Computed values

HfZn₃Zr₂(110) slab [P4/mmm], 4.6 Å film by SOGGA (remark: doubtful: it includes the strain energy of another functional's geometry) → surface energy σ 2.03 J m⁻²
CSb₂Sc₂Y₂ [I4/mmm], germanium dopant on an antimony site (Ge(Sb)), 1 in 10 by PBEsol → electronic density of states near the Fermi level (within about 0.4 eV) 0.693 states/eV per atom
In₂Se₅ [P1] by HSE06+D3(BJ) → calculated maximum bandgap in the neighbourhood of the Fermi energy 1.921 eV, calculated energy separation between the highest filled and lowest empty states 1.921 eV
CaYAuGe [F-43m], Ga substituting for Ge, 1 in 8 by TM → electronic density of states near the Fermi level (within about 0.4 eV) 0.336 states/eV per atom
Nb₂S₈TaW [R3m], selenium dopant on a sulfur site (Se(S)) (site 5 of 8), 1 in 24 by HSEsol → electronic density of states near the Fermi level (within about 0.4 eV) 0.441 states/eV per atom
arsenious sulfide (As₂S₃) [Pnma], germanium dopant on an arsenic site (Ge(As)) (5-fold site), 12.5% Ge by HSE06+D3(BJ) → calculated maximum bandgap in the neighbourhood of the Fermi energy 0.667 eV, calculated energy separation between the highest filled and lowest empty states 0.000 eV; vs measured: undoped As2S3 (amorphous): optical gap 2.26 eV (298 K, photon energy where absorption coefficient is 100 cm-1)
CoRhF6 [R-3] by PBEsol → formation energy -1.64 eV/atom
RuRh4Pt4, (100) film, about 8 Å thick (on the ordered crystal's own axes) by HISS → WF 4.50 eV